Calculated properties

[LAK + Landauer transport] Si at the symmetric Σ11 (113)[1-10] tilt GB in face-centered cubic Al, substituting for Al, 2.52 solute atoms per nm² (remark: the same calculation in r2SCAN missed its lab check on pure metals' clean boundaries; may not be converged): increase in resistance-area product over the clean boundary = 0.013 fΩ m², RA product = 0.374 fΩ m², average electron reflection coefficient = 34.5 %, areal Landauer conductance = 0.9245 ×10¹⁵ S/m²
[LAK + Landauer transport] Cl at the Σ13 (510)[001] symmetric tilt grain boundary in bcc Mo, substituting for Mo, 1.32 solute atoms per nm² (remark: the same calculation in r2SCAN missed its lab check on pure metals' clean boundaries; may not be converged): increase in resistance-area product over the clean boundary = 0.181 fΩ m², RA product = 0.806 fΩ m², average electron reflection coefficient = 49.0 %, areal Landauer conductance = 0.6079 ×10¹⁵ S/m²
[r2SCAN + Landauer transport] interstitial O solute at the asymmetric 52.2° Σ75 (3 -4 0)/(2 -11 10) boundary in fcc Ir, site ranked 42 of 132 from the most stable by a learned potential, 0.9 solute atoms per nm² (remark: this method missed its lab check on pure metals' clean boundaries): increase in resistance-area product over the clean boundary = 0.049 fΩ m², RA product = 0.636 fΩ m², 1 − T̄ for electrons incident from the (3 -4 0) grain (T̄ = mean transmission probability) = 56.6 %, 1 − T̄ for electrons incident from the (2 -11 10) grain (T̄ = mean transmission probability) = 56.0 %, areal Landauer conductance = 0.8849 ×10¹⁵ S/m²
[LAK + Landauer transport] F at the Σ3 (112)[1-10] symmetric tilt grain boundary in fcc Rh, substituting for Rh, 5.65 solute atoms per nm² (remark: the same calculation in r2SCAN missed its lab check on pure metals' clean boundaries; may not be converged): increase in resistance-area product over the clean boundary = 0.274 fΩ m², RA product = 0.622 fΩ m², average electron reflection coefficient = 59.2 %, areal Landauer conductance = 0.9519 ×10¹⁵ S/m²
[r2SCAN + Landauer transport] interstitial N at the Σ3 (111)[1-10] STGB in CsCl-structured RuAl, 3.24 solute atoms per nm² (remark: this method missed its lab check on pure metals' clean boundaries; the solute hardly binds there; the solute's site lies off the boundary plane; the functionals differ widely on the added resistance; may not be converged): increase in resistance-area product over the clean boundary = -0.13 fΩ m², RA product = 1.37 fΩ m², average electron reflection coefficient = 65.5 %, areal Landauer conductance = 0.4784 ×10¹⁵ S/m²
[LAK + Landauer transport] ruthenium-containing Σ = 3 (111)[1-10] symmetrical tilt (coherent twin) boundary in face-centred cubic Cu, substituting for Cu, 3.01 solute atoms per nm² (remark: the same calculation in r2SCAN missed its lab check on pure metals' clean boundaries; the solute hardly binds there; the solute's site lies off the boundary plane; may not be converged): increase in resistance-area product over the clean boundary = 0.425 fΩ m², RA product = 0.451 fΩ m², average electron reflection coefficient = 33.5 %, areal Landauer conductance = 0.7422 ×10¹⁵ S/m²
[PBEsol + Landauer transport] Cl substituting for Si at the Σ9 (221)[1-10] symmetric tilt grain boundary in fluorite CoSi2, 0.79 solute atoms per nm² (remark: the same calculation in r2SCAN missed its lab check on pure metals' clean boundaries; may not be converged): increase in resistance-area product over the clean boundary = -0.030 fΩ m², RA product = 1.86 fΩ m², average electron reflection coefficient = 60.4 %, areal Landauer conductance = 0.3247 ×10¹⁵ S/m²
[PBEsol + Landauer transport] Mo substituting for Ni at the Σ3 (112)[1-10] symmetric tilt grain boundary in CsCl-type NiAl, 4.98 solute atoms per nm² (remark: the same calculation in r2SCAN missed its lab check on pure metals' clean boundaries; may not be converged): increase in resistance-area product over the clean boundary = 0.807 fΩ m², RA product = 1.09 fΩ m², average electron reflection coefficient = 53.3 %, areal Landauer conductance = 0.4904 ×10¹⁵ S/m²
[LAK + Landauer transport] C at the symmetric Σ9 (114)[1-10] tilt GB in W (bcc), interstitial, 4.69 solute atoms per nm² (remark: the same calculation in r2SCAN missed its lab check on pure metals' clean boundaries; the functionals differ widely on the added resistance; may not be converged): increase in resistance-area product over the clean boundary = 0.18 fΩ m², RA product = 1.72 fΩ m², average electron reflection coefficient = 56.8 %, areal Landauer conductance = 0.3299 ×10¹⁵ S/m²
[LAK + Landauer transport] Al at the (10-12)[1-210] symmetric tilt boundary in hexagonal close-packed Ru, substituting for Ru, 2.92 solute atoms per nm² (remark: the same calculation in r2SCAN missed its lab check on pure metals' clean boundaries; may not be converged): increase in resistance-area product over the clean boundary = 0.038 fΩ m², RA product = 0.589 fΩ m², average electron reflection coefficient = 50.7 %, areal Landauer conductance = 0.8607 ×10¹⁵ S/m²
[LAK + Landauer transport] Ta substituted for Si at the (011) twin boundary in TiSi2 (C54 structure), 3.53 solute atoms per nm², with a the shortest axis and c the longest (remark: the same calculation in r2SCAN missed its lab check on pure metals' clean boundaries; may not be converged): increase in resistance-area product over the clean boundary = 0.91 fΩ m², RA product = 1.72 fΩ m², average electron reflection coefficient = 51.5 %, areal Landauer conductance = 0.2985 ×10¹⁵ S/m²
[PBEsol + Landauer transport] Ni substituting for Al at the (101)[010] symmetric tilt grain boundary in θ-CuAl2, 1.08 solute atoms per nm² (remark: the same calculation in r2SCAN missed its lab check on pure metals' clean boundaries; a lower structure of the clean boundary exists; may not be converged): increase in resistance-area product over the clean boundary = -0.039 fΩ m², RA product = 0.598 fΩ m², average electron reflection coefficient = 37.7 %, areal Landauer conductance = 0.6302 ×10¹⁵ S/m²
[LAK + Landauer transport] Cu substituting for Sc at the Σ5 (210)[001] symmetric tilt grain boundary in L12 Al3Sc, 0.89 solute atoms per nm² (remark: the same calculation in r2SCAN missed its lab check on pure metals' clean boundaries; may not be converged): increase in resistance-area product over the clean boundary = 0.18 fΩ m², RA product = 1.74 fΩ m², average electron reflection coefficient = 50.0 %, areal Landauer conductance = 0.2871 ×10¹⁵ S/m²
[PBEsol + Landauer transport] sulfur substituted for silicon at the (011) twin boundary in MnP-structured NiSi, 3.01 solute atoms per nm² (remark: the same calculation in r2SCAN missed its lab check on pure metals' clean boundaries; may not be converged): increase in resistance-area product over the clean boundary = 0.18 fΩ m², RA product = 1.96 fΩ m², average electron reflection coefficient = 52.7 %, areal Landauer conductance = 0.2694 ×10¹⁵ S/m²